Within r2SCAN, HfZr<sub>2</sub>Ga<sub>9</sub> (space group P4/mmm) is found to have a unscreened plasma energy of free electrons of 7.47 eV, a lowest plasmon of 15.16 eV, a plasmonic quality −ε1/ε2 at 633 nm of 0.47, a sunlight absorbed by an opaque piece of 29 %, a daylight through a 10 nm film of 24 % and a width of hyperbolic range of 0.00 eV. C18H24K2O8S2 (space group P-1) was studied in r2SCAN+rVV10, where its gap slope with pressure equals -30.7 meV/GPa, its calculated gap slope with log volume equals 0.48 eV, its calculated least direct gap slope with log volume equals 0.69 eV and its hydrostatic bulk modulus equals 15.7 GPa. ordered Mg<sub>0.5</sub>Zn<sub>2.5</sub>Au (space group Immm) was studied in r2SCAN, where its reflectance (450 nm) equals 73 %, its reflectance (550 nm) equals 76 %, its reflectance (633 nm) equals 77 % and its reflectance (650 nm) equals 77 %. KNaHgBr<sub>4</sub> (space group P2<sub>1</sub>/m) was studied in r2SCAN+rVV10, where its formation energy equals -1.27 eV/atom. Ag3IrBr2Cl6 (space group C2/m) was studied in r2SCAN+rVV10, where its formation energy equals -0.61 eV/atom. Within r2SCAN+rVV10, NaAc<sub>2</sub>TaS<sub>6</sub> (space group R-3) is found to have a calculated least direct gap of 1.41 eV and a calculated band gap with spin-orbit coupling of 1.32 eV. Within r2SCAN+rVV10, silicon diselenide (space group I-42d) is found to have a mean Bader charge (Si) of 2.18 e and a mean Bader charge (Se) of -1.09 e. Rb<sub>3</sub>SeF<sub>7</sub> (space group P4/mbm) was studied in r2SCAN shifted to the HSE06 gap, where its onset of direct absorption at 1 per μm equals 5.87 eV, its calculated onset above band gap equals 0.14 eV, its onset of direct absorption at 10 per μm equals 5.87 eV, its direct absorption at 589 nm equals 0.00 per μm and its efficiency of an ideal solar cell 0.5 μm thick by direct absorption equals 0.0 %. Within r2SCAN, Mn<sub>2</sub>Co<sub>3</sub>Ge (space group Cmmm) is found to have a field gradient Vzz (Ge) of 2.20 ×10²¹ V/m², a field gradient's asymmetry (Ge) of 0.37, a quadrupole coupling size (Ge) of 10.4 MHz and a highest NQR line (Ge) of 1.71 MHz. Ba<sub>4</sub>Ta<sub>2</sub>O<sub>9</sub> (space group C2/c) was studied in r2SCAN, where its energy above hull equals 20 meV/atom, its cohesive energy equals 6.52 eV/atom, its density equals 7.02 g/cm³ and its formation energy with spin-orbit coupling equals -3.211 eV/atom. Within HSE06, KRhBeH<sub>6</sub> (space group P312) is found to have a calculated least direct gap of 3.92 eV and a calculated band gap with spin-orbit coupling of 2.65 eV. Within r2SCAN, Dy<sub>4</sub>FeGa<sub>12</sub> (space group Im-3m) is found to have a shear modulus of 55.9 GPa, a Young's modulus of 137 GPa, a Poisson ratio of 0.23, a density of 8.27 g/cm³, a hydrostatic bulk modulus of 84.5 GPa and a universal anisotropy index of 0.01.